DFT results

Compound	Space group	Method	Remark	Result
Fe5Ir	P4/mmm	PET-OMat-S (machine-learned potential)	-	elastic stiffness constant C44 110.8 GPa; ν_VRH 0.263; vL (polycrystal) 4.953 km s⁻¹; aggregate shear-wave velocity VS 2.810 km s⁻¹; Debye temperature ΘD from the average sound velocity 404.4 K
BaAl2Ga2O7	P6_3/m	HISS	-	elastic stiffness constant C44 81.51 GPa; highest zone-center phonon frequency of the computed cell 928.4 cm-1; E_mix (ref. BaGa4O7 and BaAl4O7, both P63/m) 21.95 meV atom⁻¹; ν_VRH 0.288; vL (polycrystal) 7.483 km s⁻¹; aggregate shear-wave velocity VS 4.086 km s⁻¹
MgPd3Au3	P6_3/m	EAM (force field)	-	elastic stiffness constant C44 24.55 GPa; ν_VRH 0.405; vL (polycrystal) 3.807 km s⁻¹; aggregate shear-wave velocity VS 1.523 km s⁻¹; Debye temperature ΘD from the average sound velocity 202.1 K
BaCa3Pd	P6_3/mmc	PBEsol	-	elastic stiffness constant C44 9.87 GPa; ν_VRH 0.262; vL (polycrystal) 3.015 km s⁻¹; aggregate shear-wave velocity VS 1.711 km s⁻¹; Debye temperature ΘD from the average sound velocity 168.6 K
CdHgZn2Te4	P-4m2	PET-OMAD-S (machine-learned potential)	-	elastic stiffness constant C44 24.03 GPa; ν_VRH 0.326
scheelite-type ZrGeO4	-	MACE-MPA-0 (machine-learned potential)	-	elastic stiffness constant C44 69.86 GPa; ν_VRH 0.316; vL (polycrystal) 7.436 km s⁻¹; aggregate shear-wave velocity VS 3.856 km s⁻¹; Debye temperature ΘD from the average sound velocity 580.1 K
Zr6AuAg	I4/mmm	EAM (force field)	-	elastic stiffness constant C44 47.35 GPa; ν_VRH 0.378; vL (polycrystal) 4.141 km s⁻¹; aggregate shear-wave velocity VS 1.832 km s⁻¹; Debye temperature ΘD from the average sound velocity 219.1 K
ordered Hg0.25Zn0.75S0.75Se0.25	R3m	PET-MAD-S 1.6+D3(BJ) (machine-learned potential)	-	elastic stiffness constant C44 22.47 GPa; ν_VRH 0.331; vL (polycrystal) 4.310 km s⁻¹; aggregate shear-wave velocity VS 2.165 km s⁻¹; Debye temperature ΘD from the average sound velocity 259.9 K
YRhZn	P-62m	MACE-MPA-0 (machine-learned potential)	-	elastic stiffness constant C44 45.68 GPa; ν_VRH 0.328; vL (polycrystal) 4.110 km s⁻¹; aggregate shear-wave velocity VS 2.080 km s⁻¹; Debye temperature ΘD from the average sound velocity 259.2 K
ZrTiPd	P4/nmm	PET-OMAD-S (machine-learned potential)	doubtful: it relaxed to a cell whose proportions differ from the given one's by over 8%	elastic stiffness constant C44 58.86 GPa; ν_VRH 0.338; vL (polycrystal) 4.924 km s⁻¹; aggregate shear-wave velocity VS 2.438 km s⁻¹; Debye temperature ΘD from the average sound velocity 314.2 K
HfTi2Ga2	P4/mbm	PET-OMAD-S (machine-learned potential)	-	elastic stiffness constant C44 89.09 GPa; ν_VRH 0.264
Cr12Ga2Sn	I4/m	MACE-MPA-0 (machine-learned potential)	-	elastic stiffness constant C44 102.7 GPa; highest zone-center phonon frequency of the computed cell 255.7 cm-1; E_mix (ref. Cr4Sn and Cr4Ga, both I4/m) 6.593 meV atom⁻¹; ν_VRH 0.258; vL (polycrystal) 6.163 km s⁻¹; aggregate shear-wave velocity VS 3.519 km s⁻¹
PtPd5Ag4	P4/mmm	EAM (force field)	-	elastic stiffness constant C44 58.84 GPa; ν_VRH 0.368; vL (polycrystal) 4.119 km s⁻¹; aggregate shear-wave velocity VS 1.880 km s⁻¹; Debye temperature ΘD from the average sound velocity 253.1 K
MgZrAg	P4/nmm	MACE-MPA-0 (machine-learned potential)	-	elastic stiffness constant C44 47.33 GPa; ν_VRH 0.309; vL (polycrystal) 4.211 km s⁻¹; aggregate shear-wave velocity VS 2.214 km s⁻¹; Debye temperature ΘD from the average sound velocity 268.8 K
Ru4PdSi5	P4/mmm	PET-OMat-S (machine-learned potential)	-	elastic stiffness constant C44 51.64 GPa; ν_VRH 0.348; vL (polycrystal) 6.196 km s⁻¹; aggregate shear-wave velocity VS 2.989 km s⁻¹; Debye temperature ΘD from the average sound velocity 425.6 K
CaLaYAg	P4mm	SevenNet-l3i5 (machine-learned potential)	-	elastic stiffness constant C44 12.35 GPa; ν_VRH 0.318; vL (polycrystal) 3.261 km s⁻¹; aggregate shear-wave velocity VS 1.686 km s⁻¹; Debye temperature ΘD from the average sound velocity 178.2 K
SrZnSb2	I4/mmm	PET-OMat-S (machine-learned potential)	-	elastic stiffness constant C44 17.83 GPa; ν_VRH 0.277; vL (polycrystal) 3.255 km s⁻¹; aggregate shear-wave velocity VS 1.808 km s⁻¹; Debye temperature ΘD from the average sound velocity 196.5 K
BaAuZn2Si	I4mm	PET-OMat-S (machine-learned potential)	-	elastic stiffness constant C44 31.84 GPa; ν_VRH 0.309; vL (polycrystal) 3.507 km s⁻¹; aggregate shear-wave velocity VS 1.842 km s⁻¹; Debye temperature ΘD from the average sound velocity 218.7 K
HfAgZn	P-62m	MACE-MPA-0 (machine-learned potential)	-	elastic stiffness constant C44 42.39 GPa; ν_VRH 0.333; vL (polycrystal) 3.910 km s⁻¹; aggregate shear-wave velocity VS 1.955 km s⁻¹; Debye temperature ΘD from the average sound velocity 249.5 K
Sc2Te3	R-3	PBEsol	-	elastic stiffness constant C44 31.32 GPa; ν_VRH 0.220; vL (polycrystal) 3.660 km s⁻¹; aggregate shear-wave velocity VS 2.193 km s⁻¹; Debye temperature ΘD from the average sound velocity 235.8 K
BaLaPd2Ga2	P-3m1	MACE-MPA-0 (machine-learned potential)	-	elastic stiffness constant C44 21.05 GPa; ν_VRH 0.358; vL (polycrystal) 3.347 km s⁻¹; aggregate shear-wave velocity VS 1.575 km s⁻¹; Debye temperature ΘD from the average sound velocity 179.4 K
Sc2ZrN2	R-3m	PET-OMat-S (machine-learned potential)	-	elastic stiffness constant C44 14.58 GPa; ν_VRH 0.331
CoAg3Zn4	P4/mmm	MACE-MPA-0 (machine-learned potential)	-	elastic stiffness constant C44 49.76 GPa; ν_VRH 0.350; vL (polycrystal) 3.850 km s⁻¹; aggregate shear-wave velocity VS 1.851 km s⁻¹; Debye temperature ΘD from the average sound velocity 251.0 K
ordered SrSi0.5Ge0.5H6	R-3m	PET-OMAD-S (machine-learned potential)	-	elastic stiffness constant C44 12.02 GPa; highest zone-center phonon frequency of the computed cell 1790 cm-1; ν_VRH 0.272; vL (polycrystal) 4.918 km s⁻¹; aggregate shear-wave velocity VS 2.752 km s⁻¹; Debye temperature ΘD from the average sound velocity 426.7 K
Co4Pd8NiPt3	R3m	EAM (force field)	-	elastic stiffness constant C44 54.34 GPa; highest zone-center phonon frequency of the computed cell 255.5 cm-1; ν_VRH 0.365; vL (polycrystal) 4.754 km s⁻¹; aggregate shear-wave velocity VS 2.190 km s⁻¹; Debye temperature ΘD from the average sound velocity 307.4 K
Cs5HF4	I4/m	PET-MAD-S 1.6 (machine-learned potential)	-	elastic stiffness constant C44 7.39 GPa; ν_VRH 0.273; vL (polycrystal) 2.809 km s⁻¹; aggregate shear-wave velocity VS 1.569 km s⁻¹; Debye temperature ΘD from the average sound velocity 171.5 K
VWCr2	Fm-3m	PBEsol	-	elastic stiffness constant C44 89.45 GPa; ν_VRH 0.315; vL (polycrystal) 6.212 km s⁻¹; aggregate shear-wave velocity VS 3.228 km s⁻¹; Debye temperature ΘD from the average sound velocity 460.7 K
La2Co3CuAs4	P-4m2	PET-OMat-S (machine-learned potential)	-	elastic stiffness constant C44 69.25 GPa; ν_VRH 0.285
AgCuAl2Te4	I-42m	LDA	-	elastic stiffness constant C44 29.85 GPa; ν_VRH 0.334; vL (polycrystal) 4.000 km s⁻¹; aggregate shear-wave velocity VS 1.996 km s⁻¹; Debye temperature ΘD from the average sound velocity 221.3 K
Mo4C3	R3m	SevenNet-0 (machine-learned potential)	-	elastic stiffness constant C44 75.67 GPa; ν_VRH 0.389; vL (polycrystal) 5.987 km s⁻¹; aggregate shear-wave velocity VS 2.548 km s⁻¹; Debye temperature ΘD from the average sound velocity 380.2 K
SrCa3Ag4	P4/mmm	MACE-MPA-0 (machine-learned potential)	-	elastic stiffness constant C44 17.31 GPa; highest zone-center phonon frequency of the computed cell 160.0 cm-1; ν_VRH 0.265; vL (polycrystal) 3.230 km s⁻¹; aggregate shear-wave velocity VS 1.826 km s⁻¹; Debye temperature ΘD from the average sound velocity 201.1 K
ordered WS1.5Se0.5	R3m	r²SCAN+D3(BJ)	-	elastic stiffness constant C44 15.79 GPa; ν_VRH 0.217